First-principles data

compound  symmetry  functional  mean Bader basin volume V<sub>Bader</sub> of Ba [Å3]  mean Bader basin volume V<sub>Bader</sub> of Ca [Å3]  mean Bader basin volume V<sub>Bader</sub> of Bi [Å3]  mean Bader basin volume V<sub>Bader</sub> of O [Å3]
BiCaBa<sub>2</sub>O<sub>6</sub>  #148  r2SCAN meta-GGA  24.0  11.0  12.0  15.1